First-principles data

| Compound | System | Theory | CBM depth below vacuum [eV] |
|---|---|---|---|
| GaSe | two-dimensional (2D) nanosheet | r²SCAN | 3.58 |